delafossite AgInO2 (R-3m), phosphorus replacing indium (PIn), 1/7 substitution
functional: mBJ
calculated largest energy gap near the Fermi level: 0.939 eV
calculated energy gap between occupied and unoccupied states: 0.000 eV
experiment: undoped AgInO2 (α, delafossite, R-3m): band gap = 1.92 eV

SiS2, sheet
functional: WC
EA: 5.14 eV